amorphous oxide with a metal composition of In:Ga:Zn = 2:1:2, Zn atom (bonded to 5 O at 1.96 to 2.17 Å), undefected host, quenched structure no. 7 | r2SCAN with semicore states (remark: such values missed their lab check; a learned potential made the glass) | quadrupole coupling C_Q of ⁶⁷Zn -9.5 MHz
rock salt MgO, Li–Li complex (Li_Mg–Li_Mg), ground-state configuration in each charge state | HSE06 hybrid DFT (remark: not checked against measurements) | transition level above valence band (0/-1) 0.60 eV | pressure coefficient of the transition level's height above the valence band (0/-1) -2 meV/GPa | pressure coefficient of the transition level's depth below the conduction band (0/-1) 67 meV/GPa
alpha-quartz SiO2 [P3221], S on O's site next to interstitial O, in its lowest form at each charge | HSE06 hybrid DFT (remark: the supercell may bias an open shell's anisotropy; not checked against measurements) | lowest principal value of the elastic dipole (positive if it expands the crystal) (charge +1, Fermi level at the valence band top) 2.2 eV | middle principal value of the elastic dipole (positive if it expands the crystal) (charge +1, Fermi level at the valence band top) 6.3 eV | highest principal value of the elastic dipole (positive if it expands the crystal) (charge +1, Fermi level at the valence band top) 12.9 eV
2H-WSe2 [P63/mmc], Re on W's site next to a vacancy of Se, 2H polytype, at the measured lattice, charge -1, atom: W with 5 Se at 2.49 to 2.59 Å and 1 W at 2.87 Å, 2.4 Å from the defect | r2SCAN ΔSCF (remark: such values missed their lab check, which had only other elements) | core-level W 4f binding-energy shift (relative to the perfect crystal) -0.72 eV | initial-state part of the W 4f shift (relative to the perfect crystal) -0.63 eV | final-state (screening) part of the W 4f shift (relative to the perfect crystal) -0.09 eV
HfO2 + 12.5 at.% La (cation basis), orthorhombic Pbca, antipolar, with 3.12% of O sites empty to balance the dopant charge, epitaxially strained to the (001) plane of the polar phase at +2% biaxial strain, in its own lowest-energy orientation, single Hf28La4O62 SQS | HSE06 on r2SCAN+rVV10 geometries (remark: not checked against measurements; the polar phase is strongly distorted) | energy relative to the polar Pca21 film -0.5 meV per formula unit
the aqueous oxidation of the Ge-Ge bond of GeH2(GeH3)-GeH3 (a cluster model of germanium) by H2O2, 2 further explicit waters, etchant at 1 mol/L, one-step oxidation | ωB97M-V/SMD//B3LYP-D4 (remark: this method missed its lab check; ωB97M-V's barriers for Ge and SiGe are far above those from measured etch rates) | Gibbs energy barrier at 25 °C (largest rise from the reactants or any minimum reached first) 167.4 kJ/mol | log10 of the Eyring rate per bond in s⁻¹ (25 °C, 1 mol/L of etchant) -16.5 | log10 of the second-order Eyring rate constant per bond in L mol⁻¹ s⁻¹ (25 °C, dilute limit) -16.5
a-InGaZnO4 obtained at a quenching rate of 3 K ps⁻¹, O atom (bonded to 1 In, 1 Ga and 1 Zn; 3.62 Å from the defect) at interstitial H (charge +1; as a hydroxyl; nearest metals Ga at 2.4 Å, Zn at 2.5 Å, In at 2.9 Å, Zn at 3.0 Å and Ga at 3.3 Å) | r2SCAN meta-GGA (remark: not checked against measurements; a learned potential made the glass; without the cell's charged background, about 0.2 eV higher per unit of positive charge; with the core hole its sign may differ) | initial-state O 1s binding-energy shift (relative to its element's mean in the defect-free film) 0.13 eV | initial-state O 1s binding-energy shift (relative to the same atom without the defect) 0.00 eV
bond cleavage in CH3CH(CH3)OH* to yield CH3CH(CH2)OH* and H* on Rh(111) with an acetylacetonate adlayer of 1.9 ligands nm⁻², 1.57 nm² cell, acac: acetylacetonate | harmonic transition-state theory on optB88-vdW//rev-vdW-DF2 (remark: the same calculation in rev-vdW-DF2 missed its lab check on clean surfaces' barriers; any barrier to entering the layer is left out; may be too fast, as any rise to the separated fragments isn't counted) | log10 of the reaction probability per collision from the gas (300 °C, if the layer doesn't block it) -1.1